Zr2CSi in Pmc21 / r2SCAN+D3(BJ) / density of states N(E) averaged over approximately E$_F$ ± 0.4 eV: 0.283 states/eV per atom
orthorhombic BaCaPb2Ti4O12 in No. 38 / PBE+U / calculated band gap E$_g$: 2.52 eV
HgZnS2 in P3m1 / PBEsol / bulk modulus B: 66 GPa
Ti3C2Si in P63/mmc, In substituting for Si, 1 in 8 / PBE / density of states N(E) averaged over approximately E$_F$ ± 0.4 eV: 0.309 states/eV per atom
FeMn(101) in No. 123, 11.9 Å slab / LDA (remark: doubtful: it includes the strain energy of another functional's geometry) / E$_{surf}$: 3.11 J m-2
Fe$_4$NiCo$_3$ in No. 229, Zn incorporated on the Ni sublattice, substitution level 1/4 / r2SCAN+rVV10 / density of states N(E) averaged over approximately E$_F$ ± 0.4 eV: 0.622 states/eV per atom / spin polarisation in the vicinity of the Fermi level: -57.32 % / net magnetic moment of the simulation cell (spin only): 72.73 Bohr magnetons / maximum local spin moment: 3.103 Bohr magnetons
Ag5HgSn2 in Pm, As substituting for Sn (site 1 of 2), 1 in 8 / r2SCAN / substitution energy E$_{sub}$: 0.33 eV
SrSiO3 in Pm-3m, neutral Sr vacancy, 40-atom cell / PBEsol / calculated largest eigenvalue gap in the neighborhood of the Fermi level: 2.989 eV / calculated highest occupied to lowest unoccupied eigenvalue gap: 0.000 eV